We ran r²SCAN on Zn3CdHg2S6 (space group P1) and found that its bulk modulus B_0 is 68 GPa.
We ran PBEsol on PdSi3 (space group Pmmn) and found that its formation energy from the elements is -0.1 eV/atom.
When Zn2AgS4 (space group Fd-3m) is calculated with HSE12s, the computed bandgap is 0.0 eV.
We ran rVV10 on indium monoselenide (space group P63/mmc) (B4-type starting model) and found that its volume is 32 Å³/atom.